monoclinic LiGdHg₃₀Se₈S₂₄ (Cm) | HSE06 | computed band gap 0.76 eV
HfW2N4 (Pbcn) | r2SCAN | computed least direct gap 1.39 eV
monoclinic LiAgZnGeO₄ (Pc) | the study of doping limits (r²SCAN, against HSE06's band edges) | p-type doping limit above the valence-band top 0.92 eV | n-type doping limit below the conduction-band bottom 0.76 eV | lower doping limit 0.76 eV
rhombohedral Ba₂Pd₆Si (R-3m) | r2SCAN | bulk modulus 95 GPa
monoclinic Li₂₉MgZnO(CN₂)₁₅(NH₂) (Cm) | r2SCAN | density 1.63 g/cm³ | energy above competing phases 32 meV/atom | cohesive energy 4.74 eV/atom
cubic NiIrGa₂ (Fm-3m) | r²SCAN+rVV10 | net magnetic moment 0.00 μB/atom
LiTi₂O₄ spinel, (100) slab | r2SCAN (remark: on (100), with the saddle 0.47 eV below the gas) | barrier to splitting gaseous H2S in r2SCAN 0.00 eV
triclinic KNaAl₂Te₂S₂ (P-1) | HSE06 | computed band gap 3.21 eV
orthorhombic nickel digermanide (Pnnm) | r2SCAN | formation energy -0.07 eV/atom
CsRb(SH)(SeH) (P21) | r²SCAN+rVV10 | density 3.19 g/cm³ | energy above competing phases 31 meV/atom | cohesive energy 2.89 eV/atom
monoclinic scandium orthovanadate (C2/c) | r²SCAN+rVV10 | net magnetic moment 0.00 μB/atom
chalcopyrite CuGaS2 (I-42d), Ni on Cu's site | r²SCAN, against HSE06's band edges | defect's donor level, below the conduction-band bottom 1.48 eV | defect's deepest level, from the nearer band edge 0.66 eV | defect's acceptor level, above the valence-band top 1.77 eV | defect's classical barrier to capture 2.67 eV | peak energy of the acceptor's emission 1.32 eV